{"formula": "Li3Ni5O10", "sg": "P1, triclinic", "xc": "r2SCAN+U", "heat of formation [eV per atom]": -1.26}
{"formula": "CdCu2S3SiTe", "sg": "Cm, monoclinic", "xc": "r2SCAN+rVV10", "net spin moment [μB per atom]": 0.00}
{"formula": "chalcopyrite-type CuN2P", "xc": "r2SCAN with independent particles and HSE06's gap, where absorption reaches 1 per μm", "remark": "by direct transitions alone, 0.55 eV above the indirect gap", "photon energy at which the absorption coefficient reaches 1 μm⁻¹ [eV]": 3.89}
{"formula": "CaSn(AsO4)2", "sg": "C2/c", "xc": "HSE06", "theoretical E_g [eV]": 4.31}
{"formula": "m-zirconia", "xc": "phonons at Γ and the response to a field (r2SCAN)", "AMSET input static dielectric constant ε_0": 20.1, "effective polar optical phonon energy [meV]": 83}
{"formula": "As2K2Si (010)", "sg": "Ibam, orthorhombic", "xc": "r2SCAN", "E_vac − E_VBM [eV]": 2.66}
{"formula": "ZnIn2SnO6", "sg": "R3", "xc": "MPB, on r2SCAN with the gap of HSE06", "minimum waveguide pitch (two guides, λ = 450 nm) [nm]": 762}
{"formula": "barium metatantalate (BaTa2O6)", "sg": "Fm-3m, cubic", "xc": "r2SCAN", "volume per atom [A^3/atom]": 14.1}
{"formula": "Ca2CdSb2", "sg": "Pnma, orthorhombic", "xc": "evGW0", "theoretical E_g [eV]": 0.95}
{"formula": "Na6OTe2", "sg": "Fm-3m, cubic", "xc": "r2SCAN", "compression modulus [GPa]": 21}
{"formula": "AgIn3Sb2Te2", "sg": "P-4m2, tetragonal", "xc": "HSEsol", "volume per atom [A^3/atom]": 33.4}
{"formula": "C3PbZr4", "sg": "R-3m, rhombohedral", "xc": "the bands' velocities (r2SCAN, with PBEsol's spin-orbit correction)", "unscreened plasma frequency (r2SCAN, spin-orbit corrected where applicable) [eV]": 3.98}
{"formula": "AuLa", "sg": "Pnma, orthorhombic", "xc": "Meep, on r2SCAN", "ER of the wire-grid polarizer (WGP) at 193 nm [dB]": 19.8, "transmittance of the wire-grid polariser at a wavelength of 193 nm [%]": 28}
{"formula": "NScZr3", "sg": "Pm-3m, cubic", "case": "wavelength: 633, thickness: 10", "xc": "PBEsol, from the optical spectrum", "Drude plasma frequency [eV]": 3.73}
{"formula": "β-Nb2C", "sg": "P-31m", "xc": "r2SCAN", "line resistivity at 8 nm linewidth and 300 K (square cross-section, r2SCAN with any spin-orbit coupling correction) [μΩ-cm]": 47.5, "r2SCAN Drude scattering time τ of electrons at 300 K, including any SOC correction [fs]": 13.2, "electron-phonon resistivity at 77 K in the Ziman approximation [μΩ-cm]": 4.33, "unscreened plasma frequency (r2SCAN, spin-orbit corrected where applicable) [eV]": 3.13, "(1/ρ)(dρ/dT) of the phonon-limited resistivity at 300 K in r2SCAN with any SOC correction [% per K]": 0.400, "r2SCAN electrical resistivity anisotropy ratio (max/min, including any SOC correction)": 1.41}
{"formula": "BiLiO6Si2", "sg": "C2/c, monoclinic", "xc": "HSE06", "volume per atom [A^3/atom]": 11.8}
{"formula": "Bi2OTe2", "sg": "P4/nmm, tetragonal", "xc": "rev-vdW-DF2", "net spin moment [μB per atom]": 0.00}
{"formula": "O7Sc5", "sg": "C2/m, monoclinic", "xc": "anisotropic Eliashberg theory in r2SCAN", "Tc within anisotropic Migdal-Eliashberg theory at the r2SCAN level [K]": 0.0}
{"formula": "MgCd2Se2S", "sg": "Cmc21", "xc": "r2SCAN", "lattice thermal conductivity κ_a at 300 K from r2SCAN BTE calculations [W/m-K]": 4.23, "lattice thermal conductivity along the b axis at 300 K (BTE, r2SCAN) [W/m-K]": 4.65, "κ_L,c(300 K) from DFT (r2SCAN) + phonon BTE [W/m-K]": 4.89, "κ-weighted median phonon MFP (r2SCAN, BTE, 300 K) [nm]": 174.4, "isotope-pure κ_ph at T = 300 K, averaged over directions (BTE, r2SCAN) [W/m-K]": 4.68, "four-phonon scattering fraction for heat-carrying modes at 300 K from the Boltzmann transport equation with r2SCAN [%]": 17.8}
{"formula": "Y4ThAs5", "sg": "I4/m", "xc": "r2SCAN", "net spin moment [μB per atom]": 0.00}
{"formula": "Mn3Sn", "sg": "Fm-3m", "case": "(100) surface", "xc": "r2SCAN", "surface formation energy [J/m^2]": 1.11}
{"formula": "Br2Cl3Mo", "sg": "P-1, triclinic", "xc": "r2SCAN+U+rVV10", "theoretical Kane energy E_P of the lowest direct interband transition [eV]": 0.05, "theoretical blueshift of the optical absorption onset from the electronic band gap [eV]": 0.12}
{"formula": "GeO6Si2", "sg": "C2, monoclinic", "xc": "r2SCAN", "modulus of rigidity [GPa]": 38, "modulus of elasticity [GPa]": 88}
{"formula": "Ge7InZr4", "sg": "Pmm2, orthorhombic", "xc": "r2SCAN", "heat of formation [eV per atom]": -0.60}